Calculations on amorphous La49Si23Zr16Sc12 oxide with r2SCAN+rVV10 (remark: a learned potential made the glass; this method failed its lab check; its conductivities tend to be low) yield a thermal conductivity (Allen-Feldman, 600 K) of 0.821 W/(m K).

Calculations on amorphous 78.7HfO2–12.4Y2O3–9SrO (mol%) with r2SCAN+rVV10 (remark: a learned potential made the glass; this method failed its lab check; its conductivities tend to be low) yield a thermal conductivity (Allen-Feldman, 600 K) of 0.933 W/(m K).

Calculations on amorphous Ge36Se42S22 with r2SCAN+rVV10 (remark: a learned potential made the glass; this method failed its lab check; its conductivities tend to be low) yield a thermal conductivity (Allen-Feldman, 100 K) of 0.142 W/(m K), a thermal conductivity (Allen-Feldman, 150 K) of 0.154 W/(m K), a thermal conductivity (Allen-Feldman, 200 K) of 0.160 W/(m K), a thermal conductivity (Allen-Feldman, 250 K) of 0.163 W/(m K), a thermal conductivity (Allen-Feldman, 400 K) of 0.166 W/(m K) and a thermal conductivity (Allen-Feldman, 500 K) of 0.167 W/(m K).

With r2SCAN+rVV10, we obtain for amorphous Si63C23H14 (mass density 2.222 g cm⁻³) (remark: a learned potential made the glass; this method failed its lab check; its conductivities tend to be low) a thermal conductivity (Allen-Feldman, 600 K) of 0.744 W/(m K).

Calculations on amorphous La58Sr42 oxide with r2SCAN+rVV10 (remark: a learned potential made the glass; this method failed its lab check; its conductivities tend to be low) yield a thermal conductivity (Allen-Feldman, 100 K) of 0.453 W/(m K), a thermal conductivity (Allen-Feldman, 150 K) of 0.567 W/(m K), a thermal conductivity (Allen-Feldman, 200 K) of 0.634 W/(m K), a thermal conductivity (Allen-Feldman, 250 K) of 0.674 W/(m K), a thermal conductivity (Allen-Feldman, 400 K) of 0.729 W/(m K) and a thermal conductivity (Allen-Feldman, 500 K) of 0.743 W/(m K).

Calculations on amorphous 58.6SnO2–17.2In2O3–10.2Al2O3–14ZnO (mol%) with r2SCAN+rVV10 (remark: a learned potential made the glass; this method failed its lab check; its conductivities tend to be low) yield a thermal conductivity (Allen-Feldman, 100 K) of 0.432 W/(m K), a thermal conductivity (Allen-Feldman, 150 K) of 0.584 W/(m K), a thermal conductivity (Allen-Feldman, 200 K) of 0.691 W/(m K), a thermal conductivity (Allen-Feldman, 250 K) of 0.766 W/(m K), a thermal conductivity (Allen-Feldman, 400 K) of 0.884 W/(m K) and a thermal conductivity (Allen-Feldman, 500 K) of 0.920 W/(m K).

With r2SCAN+rVV10, we obtain for amorphous Ta78Hf17Si5 oxide (remark: a learned potential made the glass; this method failed its lab check; its conductivities tend to be low) a thermal conductivity (Allen-Feldman, 600 K) of 0.828 W/(m K).

Calculations on amorphous Si32Ge25Se43 with r2SCAN+rVV10 (remark: a learned potential made the glass; this method failed its lab check; its conductivities tend to be low) yield a thermal conductivity (Allen-Feldman, 600 K) of 0.218 W/(m K).

With r2SCAN+rVV10, we obtain for amorphous 84SiO2–16SrO (mol%) (remark: a learned potential made the glass; this method failed its lab check; its conductivities tend to be low) a thermal conductivity (Allen-Feldman, 600 K) of 0.905 W/(m K).

With r2SCAN+rVV10, we obtain for amorphous Hf0.84Lu0.16O0.768N0.768 (remark: a learned potential made the glass; this method failed its lab check; its conductivities tend to be low) a thermal conductivity (Allen-Feldman, 600 K) of 0.962 W/(m K).

Calculations on amorphous Ge22Se66S7Te5 with r2SCAN+rVV10 (remark: a learned potential made the glass; this method failed its lab check; its conductivities tend to be low) yield a thermal conductivity (Allen-Feldman, 600 K) of 0.134 W/(m K).

Calculations on amorphous Hf58Y20Nb16Zr6 oxide with r2SCAN+rVV10 (remark: a learned potential made the glass; this method failed its lab check; its conductivities tend to be low) yield a thermal conductivity (Allen-Feldman, 600 K) of 1.02 W/(m K).

With r2SCAN+rVV10, we obtain for amorphous Sb33As29S38 (remark: a learned potential made the glass; this method failed its lab check; its conductivities tend to be low) a thermal conductivity (Allen-Feldman, 600 K) of 0.166 W/(m K).

Calculations on amorphous 34BaO–8ZrO2–58TeO2 (mol%) with r2SCAN+rVV10 (remark: a learned potential made the glass; this method failed its lab check; its conductivities tend to be low) yield a thermal conductivity (Allen-Feldman, 100 K) of 0.267 W/(m K), a thermal conductivity (Allen-Feldman, 150 K) of 0.319 W/(m K), a thermal conductivity (Allen-Feldman, 200 K) of 0.353 W/(m K), a thermal conductivity (Allen-Feldman, 250 K) of 0.377 W/(m K), a thermal conductivity (Allen-Feldman, 400 K) of 0.416 W/(m K) and a thermal conductivity (Allen-Feldman, 500 K) of 0.428 W/(m K).

With r2SCAN+rVV10, we obtain for amorphous 44.3Ta2O5–47.3PbO–8.4Al2O3 (mol%) (remark: a learned potential made the glass; this method failed its lab check; its conductivities tend to be low) a thermal conductivity (Allen-Feldman, 600 K) of 0.618 W/(m K).

With r2SCAN+rVV10, we obtain for amorphous Ge16Se75S9 (remark: a learned potential made the glass; this method failed its lab check; its conductivities tend to be low) a thermal conductivity (Allen-Feldman, 100 K) of 0.116 W/(m K), a thermal conductivity (Allen-Feldman, 150 K) of 0.122 W/(m K), a thermal conductivity (Allen-Feldman, 200 K) of 0.125 W/(m K), a thermal conductivity (Allen-Feldman, 250 K) of 0.126 W/(m K), a thermal conductivity (Allen-Feldman, 400 K) of 0.128 W/(m K) and a thermal conductivity (Allen-Feldman, 500 K) of 0.128 W/(m K).

With r2SCAN+rVV10, we obtain for amorphous Si71H19O10 (mass density 2.207 g cm⁻³) (remark: a learned potential made the glass; this method failed its lab check; its conductivities tend to be low) a thermal conductivity (Allen-Feldman, 100 K) of 0.368 W/(m K), a thermal conductivity (Allen-Feldman, 150 K) of 0.475 W/(m K), a thermal conductivity (Allen-Feldman, 200 K) of 0.538 W/(m K), a thermal conductivity (Allen-Feldman, 250 K) of 0.577 W/(m K), a thermal conductivity (Allen-Feldman, 400 K) of 0.629 W/(m K) and a thermal conductivity (Allen-Feldman, 500 K) of 0.643 W/(m K).

With r2SCAN+rVV10, we obtain for amorphous In14Ge11Te75 (remark: a learned potential made the glass; this method failed its lab check; its conductivities tend to be low) a thermal conductivity (Allen-Feldman, 600 K) of 0.129 W/(m K).

With r2SCAN+rVV10, we obtain for amorphous In6Se67S27 (remark: a learned potential made the glass; this method failed its lab check; its conductivities tend to be low) a thermal conductivity (Allen-Feldman, 600 K) of 0.132 W/(m K).

Calculations on amorphous 51.8In2O3–30Ga2O3–18.2SnO2 (mol%) with r2SCAN+rVV10 (remark: a learned potential made the glass; this method failed its lab check; its conductivities tend to be low) yield a thermal conductivity (Allen-Feldman, 100 K) of 0.445 W/(m K), a thermal conductivity (Allen-Feldman, 150 K) of 0.588 W/(m K), a thermal conductivity (Allen-Feldman, 200 K) of 0.685 W/(m K), a thermal conductivity (Allen-Feldman, 250 K) of 0.752 W/(m K), a thermal conductivity (Allen-Feldman, 400 K) of 0.855 W/(m K) and a thermal conductivity (Allen-Feldman, 500 K) of 0.885 W/(m K).

Calculations on amorphous Ge17Te63Se20 with r2SCAN+rVV10 (remark: a learned potential made the glass; this method failed its lab check; its conductivities tend to be low) yield a thermal conductivity (Allen-Feldman, 100 K) of 0.116 W/(m K), a thermal conductivity (Allen-Feldman, 150 K) of 0.120 W/(m K), a thermal conductivity (Allen-Feldman, 200 K) of 0.121 W/(m K), a thermal conductivity (Allen-Feldman, 250 K) of 0.122 W/(m K), a thermal conductivity (Allen-Feldman, 400 K) of 0.122 W/(m K) and a thermal conductivity (Allen-Feldman, 500 K) of 0.123 W/(m K).

With r2SCAN+rVV10, we obtain for amorphous 69.5Ta2O5–30.5ZrO2 (mol%) (remark: a learned potential made the glass; this method failed its lab check; its conductivities tend to be low) a thermal conductivity (Allen-Feldman, 600 K) of 0.850 W/(m K).

Calculations on amorphous 81.7ZrO2–18.3Y2O3 (mol%) with r2SCAN+rVV10 (remark: a learned potential made the glass; this method failed its lab check; its conductivities tend to be low) yield a thermal conductivity (Allen-Feldman, 100 K) of 0.505 W/(m K), a thermal conductivity (Allen-Feldman, 150 K) of 0.709 W/(m K), a thermal conductivity (Allen-Feldman, 200 K) of 0.851 W/(m K), a thermal conductivity (Allen-Feldman, 250 K) of 0.947 W/(m K), a thermal conductivity (Allen-Feldman, 400 K) of 1.09 W/(m K) and a thermal conductivity (Allen-Feldman, 500 K) of 1.14 W/(m K).

Calculations on amorphous Si0.35Hf0.34La0.31O1.144N0.467 with r2SCAN+rVV10 (remark: a learned potential made the glass; this method failed its lab check; its conductivities tend to be low) yield a thermal conductivity (Allen-Feldman, 600 K) of 0.765 W/(m K).

With r2SCAN+rVV10, we obtain for amorphous Si39Ge25S36 (remark: a learned potential made the glass; this method failed its lab check; its conductivities tend to be low) a thermal conductivity (Allen-Feldman, 600 K) of 0.333 W/(m K).

Calculations on amorphous C64H26B10 (mass density 2.076 g cm⁻³) with r2SCAN+rVV10 (remark: a learned potential made the glass; this method failed its lab check; its conductivities tend to be low) yield a thermal conductivity (Allen-Feldman, 600 K) of 2.08 W/(m K).

Calculations on amorphous C70H30 (mass density 2.425 g cm⁻³) with r2SCAN+rVV10 (remark: a learned potential made the glass; the glass is under strong stress; this method failed its lab check; its conductivities tend to be low) yield a thermal conductivity (Allen-Feldman, 600 K) of 2.46 W/(m K).

With r2SCAN+rVV10, we obtain for amorphous Sb34Ge6Se60 (remark: a learned potential made the glass; this method failed its lab check; its conductivities tend to be low) a thermal conductivity (Allen-Feldman, 100 K) of 0.147 W/(m K), a thermal conductivity (Allen-Feldman, 150 K) of 0.157 W/(m K), a thermal conductivity (Allen-Feldman, 200 K) of 0.161 W/(m K), a thermal conductivity (Allen-Feldman, 250 K) of 0.163 W/(m K), a thermal conductivity (Allen-Feldman, 400 K) of 0.165 W/(m K) and a thermal conductivity (Allen-Feldman, 500 K) of 0.166 W/(m K).

With r2SCAN+rVV10, we obtain for amorphous Al59Hf26Si15 oxynitride with 32% N (remark: a learned potential made the glass; this method failed its lab check; its conductivities tend to be low) a thermal conductivity (Allen-Feldman, 600 K) of 1.18 W/(m K).

Calculations on amorphous Si0.62Al0.27Ca0.11O0.933N0.548 with r2SCAN+rVV10 (remark: a learned potential made the glass; this method failed its lab check; its conductivities tend to be low) yield a thermal conductivity (Allen-Feldman, 100 K) of 0.466 W/(m K), a thermal conductivity (Allen-Feldman, 150 K) of 0.707 W/(m K), a thermal conductivity (Allen-Feldman, 200 K) of 0.884 W/(m K), a thermal conductivity (Allen-Feldman, 250 K) of 1.01 W/(m K), a thermal conductivity (Allen-Feldman, 400 K) of 1.24 W/(m K) and a thermal conductivity (Allen-Feldman, 500 K) of 1.32 W/(m K).

Calculations on amorphous Si68C22O10 (mass density 2.239 g cm⁻³) with r2SCAN+rVV10 (remark: a learned potential made the glass; this method failed its lab check; its conductivities tend to be low) yield a thermal conductivity (Allen-Feldman, 100 K) of 0.365 W/(m K), a thermal conductivity (Allen-Feldman, 150 K) of 0.508 W/(m K), a thermal conductivity (Allen-Feldman, 200 K) of 0.594 W/(m K), a thermal conductivity (Allen-Feldman, 250 K) of 0.646 W/(m K), a thermal conductivity (Allen-Feldman, 400 K) of 0.720 W/(m K) and a thermal conductivity (Allen-Feldman, 500 K) of 0.740 W/(m K).

Calculations on amorphous 71SnO2–16WO3–13MgO (mol%) with r2SCAN+rVV10 (remark: a learned potential made the glass; this method failed its lab check; its conductivities tend to be low) yield a thermal conductivity (Allen-Feldman, 100 K) of 0.384 W/(m K), a thermal conductivity (Allen-Feldman, 150 K) of 0.516 W/(m K), a thermal conductivity (Allen-Feldman, 200 K) of 0.607 W/(m K), a thermal conductivity (Allen-Feldman, 250 K) of 0.671 W/(m K), a thermal conductivity (Allen-Feldman, 400 K) of 0.775 W/(m K) and a thermal conductivity (Allen-Feldman, 500 K) of 0.807 W/(m K).